Computed values

S6SeSn4Te (No. 8) by HSE12s (remark: doubtful: it includes the strain energy of another functional's geometry) -> formation energy referenced to the C2/m phases of Sn2S3Se and Sn2S3Te 3.404 meV atom⁻¹